First-principles data

We ran r2SCAN+U+rVV10 on CrO(PO4) (P-1, No. 2) and found that its me* at 8° from b is 0.67 mₑ, its electron effective mass at 8° from the a axis is 3.2 mₑ and its electron effective mass perpendicular to the ab plane is 44 mₑ. We ran r2SCAN+U on LaUO2Cl2 (P4mm, No. 99) and found that its electron effective mass in the ab plane is 0.99 mₑ and its electron mass parallel to the c-axis is 3.4 mₑ. We ran r2SCAN+rVV10 on C7H6BrCl (Pna21, No. 33) and found that its me* along a is 2.1 mₑ and its electron mass parallel to the c-axis is 12 mₑ. We ran r²SCAN on K2CeNpN4 (potassium cerium neptunium nitride) (P2/m, No. 10) and found that its effective electron mass in the b direction is 4.2 mₑ, its electron effective mass at 8° from the a axis is 6.5 mₑ and its me* at 8° from the ab-plane normal is 26 mₑ. When Co2P3O10 (P-1) is calculated with r2SCAN+U, the electron effective mass m* along a direction tilted 7° from the reciprocal axis a* is 35 mₑ. We ran r²SCAN on BaCu2(TeO3)2Cl2 (P21) and found that its electron effective mass m* along a direction tilted 8° from the reciprocal axis a* is 2.3 mₑ, its effective electron mass in the b direction is 5.3 mₑ and its conduction-band effective mass at 8° from the c axis is 9.6 mₑ. When Be(NH3)2F2 (P21/c, No. 14) is calculated with r2SCAN+rVV10, the effective electron mass in the b direction is 0.56 mₑ and the effective electron mass m*e (⊥ to that direction) is 0.57 mₑ. When Tl3U2NpS6 (thallium uranium neptunium sulfide) (C2/m, No. 12) is calculated with r2SCAN+rVV10, the effective electron mass in the b direction is 0.22 mₑ and the me* along a is 0.34 mₑ. We ran r²SCAN on Li3PuS4 (lithium plutonium sulfide) (P2/c, No. 13) and found that its me* at 6° from the ab-plane normal is 3.1 mₑ, its effective electron mass in the b direction is 16 mₑ and its electron effective mass at 6° from the a axis is 21 mₑ. We ran r²SCAN on Nd4GaSbS9 (Aea2, No. 41) and found that its effective electron mass in the b direction is 1.2 mₑ, its electron mass parallel to the c-axis is 2.5 mₑ and its me* along a is 2.9 mₑ. We ran r2SCAN+U on Cu2MgMn4(PO4)6 (P1) and found that its electron effective mass at 9° from [110] is 1.8 mₑ, its electron effective mass at 10° from [1−10] is 2.6 mₑ and its me* at 4° from the ab-plane normal is 34 mₑ. When La3BiS6 (lanthanum bismuth sulfide) (Cmc21, No. 36) is calculated with r2SCAN+rVV10, the effective electron mass in the b direction is 0.82 mₑ, the me* along a is 0.98 mₑ and the electron mass parallel to the c-axis is 2.4 mₑ. We ran r²SCAN on YCoB2 (yttrium cobalt boride) (Pnma, No. 62) and found that its me* along a is 1.6 mₑ, its electron mass parallel to the c-axis is 2.1 mₑ and its effective electron mass in the b direction is 8.6 mₑ. When Ga(HF2)F2 (C2/c, No. 15) is calculated with r2SCAN+rVV10, the electron effective mass at 18° from the a axis is 0.49 mₑ, the me* at 18° from the ab-plane normal is 0.62 mₑ and the effective electron mass in the b direction is 0.68 mₑ. When RbLiSnAs2 (C2/m) is calculated with r2SCAN+rVV10, the effective electron mass in the b direction is 0.073 mₑ, the electron effective mass at 12° from [101] is 0.22 mₑ and the electron effective mass at 6° from [10−1] is 0.34 mₑ. We ran r2SCAN+rVV10 on C11H17NO4 (Cc) and found that its electron effective mass m* along a direction tilted 23° from the reciprocal axis a* is 5.5 mₑ and its electron effective mass at 6° from [10−1] is 17 mₑ. When PdF4 (Fdd2) is calculated with r²SCAN, the effective electron mass in the b direction is 5.9 mₑ, the electron mass parallel to the c-axis is 7.3 mₑ and the me* along a is 8.7 mₑ. We ran r²SCAN on BaCuInP2 (C2/m) and found that its effective electron mass in the b direction is 0.19 mₑ, its electron effective mass m* along a direction tilted 12° from the reciprocal axis a* is 0.32 mₑ and its conduction-band effective mass at 12° from the c axis is 0.73 mₑ. We ran r²SCAN on Na3Sc2TiS6 (sodium scandium titanium sulfide) (C2/m, No. 12) and found that its electron effective mass at 13° from the a axis is 0.85 mₑ, its effective electron mass in the b direction is 1.5 mₑ and its me* at 13° from the ab-plane normal is 1.8 mₑ. When CaFe2AmO6 (calcium iron americium oxide) (P21, No. 4) is calculated with r2SCAN+U, the me* at 22° from the ab-plane normal is 48 mₑ. When Cu2MgSiS4 (I-42m) is calculated with r²SCAN, the electron effective mass in the ab plane is 0.27 mₑ and the electron mass parallel to the c-axis is 0.38 mₑ. When SrHfS3 (strontium hafnium sulfide) (P21/m, No. 11) is calculated with r²SCAN, the effective electron mass in the b direction is 0.35 mₑ, the me* along a is 0.72 mₑ and the electron effective mass perpendicular to the ab plane is 38 mₑ. When C10H8O2 (P-1, No. 2) is calculated with r2SCAN+rVV10, the electron effective mass at 30° from [101] is 9.0 mₑ, the electron effective mass at 22° from [10−1] is 11 mₑ and the electron effective mass at 12° from [1−10] is 15 mₑ. When Sr3ReH7 (strontium rhenium hydride) (P63/mmc, No. 194) is calculated with r²SCAN, the electron effective mass in the ab plane is 1.1 mₑ and the electron mass parallel to the c-axis is 0.83 mₑ.